Formula	Symmetry	System	Functional	Result
rhombohedral TaSiC$_{2}$	#160	(11$\bar{2}$0)-oriented surface, 8.0 Å film	PBE	mean NN distance 1.913 angstrom; separation of the film's two opposite outermost atomic planes 6.565 angstrom; closest atom–atom distance 1.814 angstrom
rhombohedral Li$_{4}$SSe	#166	(11$\bar{2}$0)-oriented surface, 6.2 Å film	PBE	mean NN distance 2.443 angstrom; separation of the film's two opposite outermost atomic planes 4.301 angstrom; closest atom–atom distance 2.385 angstrom
orthorhombic ZnBi	#61	(010)-oriented surface, 8.1 Å film	PBE	mean NN distance 2.742 angstrom; separation of the film's two opposite outermost atomic planes 5.806 angstrom; closest atom–atom distance 2.675 angstrom
rhombohedral Al$_{2}$PAs	#160	(11$\bar{2}$0)-oriented surface, 5.9 Å film	PBEsol	mean NN distance 2.369 angstrom; separation of the film's two opposite outermost atomic planes 4.492 angstrom; closest atom–atom distance 2.323 angstrom
orthorhombic Ti$_{2}$CoNiSi$_{2}$	#31	(100)-oriented surface, 3.7 Å film	PBE	mean NN distance 2.333 angstrom; separation of the film's two opposite outermost atomic planes 2.350 angstrom; closest atom–atom distance 2.258 angstrom
rhombohedral La$_{2}$GaAlO$_{6}$	#148	(11$\bar{2}$0)-oriented surface, 10.8 Å film	LDA	mean NN distance 1.969 angstrom; separation of the film's two opposite outermost atomic planes 10.08 angstrom; closest atom–atom distance 1.803 angstrom
monoclinic HfTiS$_{2}$Se$_{2}$	#6	two-dimensional crystal, 2 layers	PBE+D3(BJ)	mean NN distance 2.497 angstrom; out-of-plane distance between the outermost atoms 8.924 angstrom; average spacing between adjacent layers 5.859 angstrom
trigonal Ge$_{3}$C	#156	(11$\bar{2}$0)-oriented surface, 9.1 Å film	PBE	mean NN distance 2.116 angstrom; separation of the film's two opposite outermost atomic planes 8.661 angstrom; closest atom–atom distance 1.913 angstrom
InGaAlAs$_{3}$	-	slab cut parallel to the (010) plane, about 10 Å thick ({100} on the underlying tetragonal axes), with Sb for the outermost As	PBE	mean NN distance 2.539 angstrom; out-of-plane distance between the outermost atoms 9.487 angstrom; substituent–host NN distance in the slab 2.615 angstrom
rhombohedral CsRbClI	#160	(11$\bar{2}$0)-oriented surface, 7.7 Å film	PBE	mean NN distance 3.422 angstrom; separation of the film's two opposite outermost atomic planes 5.567 angstrom; closest atom–atom distance 3.249 angstrom
rhombohedral IrPd	#166	(10$\bar{1}$1)-oriented surface, 9.5 Å film	PBE	mean NN distance 2.675 angstrom; separation of the film's two opposite outermost atomic planes 8.928 angstrom; closest atom–atom distance 2.611 angstrom
orthorhombic ZrHf$_{3}$O$_{8}$	#65	(010)-oriented surface, 10.4 Å film	PBE	mean NN distance 2.036 angstrom; separation of the film's two opposite outermost atomic planes 9.535 angstrom; closest atom–atom distance 1.986 angstrom
monoclinic GeSi$_{4}$C	#8	(010)-oriented surface, 5.4 Å film	PBE	mean NN distance 2.055 angstrom; separation of the film's two opposite outermost atomic planes 4.645 angstrom; closest atom–atom distance 1.863 angstrom
monoclinic In$_{3}$Ga$_{2}$As$_{5}$	#8	(010)-oriented surface, 4.2 Å film	PBE	mean NN distance 2.501 angstrom; separation of the film's two opposite outermost atomic planes 2.758 angstrom; closest atom–atom distance 2.432 angstrom
zinc-blende CdS	F-43m	(110) surface, 12.4 Å film	PBEsol	mean NN distance 2.478 angstrom; separation of the film's two opposite outermost atomic planes 10.63 angstrom; closest atom–atom distance 2.445 angstrom
Sc$_{2}$PtZn	-	slab cut parallel to the (110) plane, about 9 Å thick, with Mg for the outermost Sc	PBEsol	mean NN distance 2.717 angstrom; out-of-plane distance between the outermost atoms 7.151 angstrom; substituent–host NN distance in the slab 2.797 angstrom
monoclinic BiSbTe$_{3}$	#12	two-dimensional crystal, 1 layer	r2SCAN+D3(BJ)	mean NN distance 3.039 angstrom; out-of-plane distance between the outermost atoms 7.503 angstrom; lattice constant a 4.314 angstrom; lattice parameter b 7.492 angstrom
tetragonal CrS$_{2}$	#122	(110)-oriented surface, 5.4 Å film	PBE	mean NN distance 2.303 angstrom; separation of the film's two opposite outermost atomic planes 2.928 angstrom; closest atom–atom distance 2.184 angstrom
hexagonal Y$_{2}$In	#194	(10$\bar{1}$0)-oriented surface, 9.2 Å film	PBEsol	mean NN distance 3.092 angstrom; separation of the film's two opposite outermost atomic planes 7.641 angstrom; closest atom–atom distance 2.987 angstrom
Pd2Pt2Te3SeS4	-	sheet	PBEsol	mean NN distance 2.336 angstrom; out-of-plane distance between the outermost atoms 2.178 angstrom; lattice constant a 7.873 angstrom; lattice parameter b 8.093 angstrom; average distance d$_{avg}$ from Se to the 3 nearest atoms 2.476 angstrom; average distance d$_{avg}$ from Te to the 3 nearest atoms 2.601 angstrom
monoclinic ZrO$_{2}$	#14	(010)-oriented surface, 5.2 Å film	PBEsol	mean NN distance 1.977 angstrom; separation of the film's two opposite outermost atomic planes 4.149 angstrom; closest atom–atom distance 1.928 angstrom
orthorhombic Fe$_{2}$CoNiB$_{2}$	#42	(110)-oriented surface, 7.1 Å film	PBEsol	mean NN distance 2.024 angstrom; separation of the film's two opposite outermost atomic planes 6.331 angstrom; closest atom–atom distance 1.925 angstrom
tetragonal TiMoC	#119	(100)-oriented surface, 8.5 Å film	r2SCAN	mean NN distance 2.041 angstrom; separation of the film's two opposite outermost atomic planes 6.640 angstrom; closest atom–atom distance 1.986 angstrom
orthorhombic YSc$_{2}$In$_{2}$N$_{5}$	#44	(010)-oriented surface, 4.6 Å film	r2SCAN	mean NN distance 2.243 angstrom; separation of the film's two opposite outermost atomic planes 2.699 angstrom; closest atom–atom distance 2.167 angstrom
Al2CTe	R3m	(11-20) surface, 3.6 Å film	PBEsol	mean NN distance 2.064 angstrom; separation of the film's two opposite outermost atomic planes 2.696 angstrom; closest atom–atom distance 1.870 angstrom
rhombohedral GaIn$_{3}$As$_{4}$	#160	(11$\bar{2}$0)-oriented surface, 8.6 Å film	PBE	mean NN distance 2.589 angstrom; separation of the film's two opposite outermost atomic planes 7.173 angstrom; closest atom–atom distance 2.460 angstrom
AuAlAsBr	Cc	(010) surface, 9.1 Å film	PBEsol	mean NN distance 2.422 angstrom; separation of the film's two opposite outermost atomic planes 8.544 angstrom; closest atom–atom distance 2.356 angstrom
trigonal HfSiC$_{2}$	#156	(11$\bar{2}$0)-oriented surface, 6.6 Å film	PBEsol	mean NN distance 1.928 angstrom; separation of the film's two opposite outermost atomic planes 5.335 angstrom; closest atom–atom distance 1.785 angstrom
orthorhombic CaBi$_{2}$	#63	(001)-oriented surface, 11.3 Å film	PBEsol	mean NN distance 3.201 angstrom; separation of the film's two opposite outermost atomic planes 9.228 angstrom; closest atom–atom distance 3.019 angstrom
WC-type NbN	-	(11$\bar{2}$0)-oriented surface, 5.9 Å film	PBEsol	mean NN distance 2.103 angstrom; separation of the film's two opposite outermost atomic planes 4.197 angstrom; closest atom–atom distance 2.044 angstrom
trigonal In$_{2}$AlNP$_{2}$	#156	(11$\bar{2}$0)-oriented surface, 3.8 Å film	r2SCAN	mean NN distance 2.178 angstrom; separation of the film's two opposite outermost atomic planes 2.878 angstrom; closest atom–atom distance 2.060 angstrom
orthorhombic In$_{2}$AlP$_{2}$As	#44	(100)-oriented surface, 6.2 Å film	PBE	mean NN distance 2.454 angstrom; separation of the film's two opposite outermost atomic planes 4.613 angstrom; closest atom–atom distance 2.333 angstrom